Q: What does MACE-MPA-0 (machine-learned potential) give for MgCdHf2O6 [Amm2] (remark: doubtful: the cell and its end members may not have kept one structure)?
A: The alloy formation enthalpy from the Cmcm parent compounds CdHfO3 and MgHfO3 is 2.489 meV per atom.